{"formula": "TlGaBr4", "sg": "P21/c", "xc": "r2SCAN+rVV10", "number of 4p electrons per bromine atom in filled states": 5.3, "band center ε_4p − E_VBM of occupied Br states [eV]": -1.45}